perovskite-type LaRh3B, Al_B, 25% Al / DFT-LDA / D(E) averaged from about 0.4 eV below to about 0.4 eV above EF 0.636 states/eV per atom
Y3VO6 (space group R-3) / HSE (remark: doubtful) / calculated widest gap in the density of states around EF 3.011 eV
Sn5BiSe6 (space group C2/m), (010) surface plane, 18.6 Å film / vdW-DF-C09 (remark: doubtful: it includes the strain energy of another functional's geometry) / surface energy γ 0.6 J/m2
TiNb2 (space group I4/mmm), Hf_Ti, 1 in 9 / PET-OMAD-S (machine-learned potential) / energy of substitution 0.1 eV
LaThPt4Si4 (space group C2/m), Ga_Si (site 2 of 2), 1 in 12 / GGA-PBEsol / D(E) averaged from about 0.4 eV below to about 0.4 eV above EF 0.552 states/eV per atom
RhPt4 (space group R-3m), (10-11) surface plane, 9.5 Å film / r2SCAN+rVV10+SOC (remark: doubtful: it includes the strain energy of another functional's geometry) / surface energy γ 2.5 J/m2
V2FePt6 (space group P-62m), neutral vanadium-on-platinum antisite defect (12-fold site), 27-atom cell, from the pure elements / SevenNet-l3i5 (machine-learned potential) (remark: not the ground state) / formation energy E_f -0.3 eV
ThIrAl (space group P-62m), (10-10) surface, 12.3 Å film / r2SCAN+D3(BJ) / D(E) averaged from about 0.2 eV below to about 0.2 eV above EF 0.675 states/eV per atom
Fe2Pd6Ag, film, in (001) orientation,, about 8 Å thick (on the ordered crystal's own axes), with Co for the outermost Fe / HSE / electron work function 4.4 eV
Sr2GeNAs (space group P2_1/m), (010) surface plane, 3.9 Å film / HSE / electron affinity (EA) 2.5 eV
PbSn5Se6 (space group C2/m) / PET-MAD-S 1.6 (machine-learned potential) / average volume per atom 28 A^3/atom
2H-NbS2 (space group P63/mmc), I substituting for S, 1 in 16 / optB88-vdW (remark: doubtful: the cells may differ in a second way, such as a distortion that only some of them made, so their differences needn't come from the stated change) / D(E) averaged from about 0.4 eV below to about 0.4 eV above EF 0.582 states/eV per atom
Pu2O2S (space group P-3m1) / r²SCAN / largest local magnetic moment (spin contribution) 4.351 Bohr magnetons
CdZn5S6 (space group R3), neutral S_i, 24-atom cell, from the pure elements / DFT-LDA / formation energy E_f 1.6 eV
Hf2Ge (space group I4/mcm), In_Ge, 1 in 8 / r2SCAN+rVV10 / D(E) averaged from about 0.4 eV below to about 0.4 eV above EF 0.451 states/eV per atom
Zr3Co8Ni (space group Cm), neutral V_Co (site 2 of 4), 36-atom cell / r²SCAN (remark: doubtful: the result may have an error that comes from the set-up or the analysis) / average displacement of first-nearest-neighbor atoms away from the defect site -0.029 angstrom